r2SCAN predicts that Au3InGaSb [P21/m, no. 11] has a DOS within ~0.4 eV of EF of 0.368 states/eV per atom. AM05 predicts that zirconium monophosphide (ZrP) [R3m, no. 160] has a DOS within ~0.4 eV of EF of 0.288 states/eV per atom. rMS-RPBEl gives neutral interstitial Hf in HfPd9Bi2 [P4/mmm, no. 123] (24 atoms/cell) a DOS within ~0.4 eV of EF of 0.503 states/eV per atom. OFR2 gives S at the O position in Y3InO [P63/mmc, no. 194] (1/6 substitution) a DOS within ~0.4 eV of EF of 0.829 states/eV per atom. r2SCAN gives a neutral Ti vacancy (site 1 of 2) in TaTi3C4 [Cmmm, no. 65] (32 atoms/cell) a DOS within ~0.4 eV of EF of 0.236 states/eV per atom. LDA gives a neutral Pd vacancy (next to 4 Al and 8 Pd) in MoPd6Al [P4/mmm] (32-atom cell) a DOS within ~0.4 eV of EF of 0.733 states/eV per atom. r2SCAN predicts that a neutral W antisite on the Rh site in Mg3WRh4 [I4/mmm, no. 139] (32 atoms/cell) has a DOS within ~0.4 eV of EF of 0.385 states/eV per atom. vdW-DF3-opt1 gives vanadium at the Ti position in D019 Ti3In [P63/mmc, no. 194] (1/18 substitution) a DOS within ~0.4 eV of EF of 1.257 states/eV per atom.